Computed values

Q: What does r²SCAN with HSE06 band edges give for a WSi₂/Ga₂AsSb(001) stack (remark: this method failed a lab check: a barrier's change between two contacts on one III–V crystal; this method failed a lab check: a barrier's change between two nitrides or other such compounds on Si or Ge)?
A: The electron barrier is 0.11 eV and the hole barrier is 0.30 eV.

Q: What does r²SCAN with HSE06 band edges give for a HfSi₂/F-terminated diamond(001) stack (remark: this method failed its lab check)?
A: The electron barrier is 1.12 eV and the hole barrier is 4.18 eV.

Task: estimate the r²SCAN+rVV10 result for Pnma GeS(100) on R-3m RbNdS2(0001).
Answer: work of separation 0.24 J/m², shortest distance across 3.49 Å and interface dipole 1.60 eV

Task: estimate the r²SCAN+rVV10 result for 1L BiOI on a Mg(0001) electrode.
Answer: unrelaxed work of separation 0.252 J/m², spacing 3.522 Å, work function of the contact 3.901 eV and change of vacuum level on adding the sheet 0.308 eV

Q: What does r²SCAN+rVV10 give for F-43m GaSb(110) on F-43m InP(110) (remark: this method missed its lab check)?
A: The conduction offset (film less substrate) is 0.24 eV.

Q: What does dielectric-dependent PBE0 give for an a-Nb₀.₉Hf₀.₁O₂.₁N₀.₂₃/Si stack (remark: a learned potential made the glass; this method failed its lab check)?
A: The theoretical insulator gap is 4.479 eV.

Q: What does r2SCAN meta-GGA give for the crystalline NbTaC₂–a-ZrO₂ interface, interfacial oxygen 7 nm⁻² (remark: a learned potential made the glass; this method failed its lab check)?
A: The effective work function is 3.912 eV.

Q: What does r²SCAN+rVV10 give for a CuAu(101) coating on β-silicon nitride-structured Si₃N₄(0001)?
A: The spacing is 1.62 Å.

Q: What does r²SCAN+rVV10 give for the trigonal Ta₂C(0001)/hexagonal ZnO(10-10) interface (remark: this method failed a lab check: work of separation)?
A: The work of separation is 3.37 J/m².

Q: What does r²SCAN+rVV10 with HSE06 band edges give for α-CdP₂(100) deposited on monoclinic As₂Te₃(001)?
A: The valence offset (film less substrate) is -0.59 eV and the conduction offset (film less substrate) is 0.86 eV.

Task: estimate the r2SCAN meta-GGA result for the LaNb–a-ZrO₂ interface (remark: a learned potential made the glass; this method failed a lab check: effective work function on HfO₂).
Answer: effective work function 3.564 eV

Task: estimate the r²SCAN+rVV10 result for P21/c Ca3WO6(010) on Fddd BaAu2P4(001).
Answer: shortest distance across 1.62 Å